Calculated properties

When yttrium zirconium nitride (YZr₃N₄) in P6₃/mmc, hexagonal is calculated with DFT (r2SCAN), the bulk modulus B_0 is 237 GPa.

We ran r2SCAN+rVV10 on silver manganese gallium selenide (Ag₂MnGaSe₄) in I4̄, tetragonal and found that its bulk modulus B_0 is 58 GPa.

We ran DFT (r2SCAN) on lithium magnesium tungsten nitride (Li₂Mg₃W₅N₁₀) in R3m, rhombohedral and found that its bulk modulus B_0 is 226 GPa.

We ran DFT (r2SCAN) on Ba2Sr(O2)3 in C2/m and found that its bulk modulus B_0 is 79 GPa.

When technetium aluminum silicide (Tc₂AlSi) in Fm3̄m, cubic is calculated with DFT (r2SCAN), the bulk modulus B_0 is 242 GPa.

When Cs₂CuNbOTe₃ in P2₁/c, monoclinic is calculated with DFT (r2SCAN), the bulk modulus B_0 is 16 GPa.

We ran r2SCAN+D4 on AlGeTe in R3̄m, rhombohedral and found that its bulk modulus B_0 is 29 GPa.

We ran r2SCAN+rVV10 on NaLiMgSn₂Se₄ in R3m, rhombohedral and found that its bulk modulus B_0 is 40 GPa.

We ran DFT (r2SCAN) on silver magnesium indium oxide (AgMg₂InO₄) in P3̄m1, trigonal and found that its bulk modulus B_0 is 128 GPa.

We ran DFT (r2SCAN) on sodium yttrium fluoride (NaY₂F₇) in R3̄m, rhombohedral and found that its bulk modulus B_0 is 65 GPa.

We ran r2SCAN+U on lead hafnium oxide (Pb₂HfO₄) in R3̄m, rhombohedral and found that its bulk modulus B_0 is 29 GPa.

When ScGa3O6 in R-3 is calculated with DFT (r2SCAN), the bulk modulus B_0 is 221 GPa.

We ran r2SCAN+U+rVV10 on Tl2W2O7 in P21/c and found that its bulk modulus B_0 is 69 GPa.

We ran DFT (r2SCAN) on GeTa₄Mo₄Se₁₅ in Cm, monoclinic and found that its bulk modulus B_0 is 33 GPa.

When cesium cobalt oxide (CsCo₃O₆) in Cmcm, orthorhombic is calculated with DFT (r2SCAN), the bulk modulus B_0 is 73 GPa.

When nickel zinc germanide (Ni₂ZnGe) in Fm3̄m, cubic is calculated with DFT (r2SCAN), the bulk modulus B_0 is 179 GPa.

When Na₂(BH₄)Cl in P4/nbm, tetragonal is calculated with r2SCAN+rVV10, the bulk modulus B_0 is 27 GPa.

We ran DFT (r2SCAN) on barium manganese cobalt arsenide (BaMn₂Co₄As₄) in I4/mmm, tetragonal and found that its bulk modulus B_0 is 90 GPa.

When ThSb₃N in P2₁/m, monoclinic is calculated with r2SCAN+rVV10, the bulk modulus B_0 is 49 GPa.

When BaSc2Ge2 in I4/mmm is calculated with r2SCAN+rVV10, the bulk modulus B_0 is 31 GPa.

When Mo₄AgB₄Sb in I4̄2m, tetragonal is calculated with DFT (r2SCAN), the bulk modulus B_0 is 181 GPa.

We ran DFT (r2SCAN) on Sc4ZrN5 in P63/mmc and found that its bulk modulus B_0 is 222 GPa.

We ran r2SCAN+rVV10 on Cu₄Mg₃TeO₈ in R3̄m, rhombohedral and found that its bulk modulus B_0 is 129 GPa.

We ran DFT (r2SCAN) on zirconium germanide (Zr₆Ge₅) in Ibam, orthorhombic and found that its bulk modulus B_0 is 126 GPa.

We ran DFT (r2SCAN) on Sr₃Ca₃CuNi₄O₁₅ in P1, triclinic and found that its bulk modulus B_0 is 112 GPa.

We ran r2SCAN+rVV10 on Mg4SnGe11Se24 in R3 and found that its bulk modulus B_0 is 34 GPa.

We ran DFT (r2SCAN) on the La-Pt-Ga compound La₆PtGa₂ in P6̄2m, hexagonal and found that its bulk modulus B_0 is 52 GPa.

We ran DFT (PBEsol) on the La-Ni compound LaNi₄ in R3̄m, rhombohedral and found that its bulk modulus B_0 is 128 GPa.

We ran DFT (r2SCAN) on LiSc₇Ta₄WC₉F₆ in Cm, monoclinic and found that its bulk modulus B_0 is 103 GPa.

When hafnium zirconium carbide (HfZr₃C₂) in P3̄m1, trigonal is calculated with DFT (r2SCAN), the bulk modulus B_0 is 124 GPa.

We ran DFT (r2SCAN) on titanium tantalum tungsten carbide (TiTaW₂C₄) in P3̄m1, trigonal and found that its bulk modulus B_0 is 346 GPa.

When ZnAl2GeAs4 in I-42m is calculated with DFT (r2SCAN), the bulk modulus B_0 is 73 GPa.